Calculated properties

| compound | method | remark | thermochemical onset at 0 K [eV] |
|---|---|---|---|
| the gas-phase dissociative ionization e⁻ + GaH2(SMe) → GaH2 + SMe⁺ (rearranged) + 2 e⁻ | r2SCAN-D4//ωB97X-D3(BJ) | not checked against measurements | 11.45 |